Computed values

Task: estimate the r2SCAN result for SrB6 (space group #221).
Answer: strontium 4d density of states at the Fermi energy per eV per strontium atom 0.013 and boron 2p density of states at the Fermi energy per eV per boron atom 0.008